According to GGA-PBEsol, CoNi3Fe2 (P2/m, No. 10) has a mass per unit volume of 8.997 g cm⁻³, a mean nearest-neighbor separation of 2.438 Å, a cell parameter a of 4.312 Å, a lattice parameter b of 2.450 Å, a c-axis length of 6.057 Å and a ∠(a, c) of the conventional cell of 91.17 deg.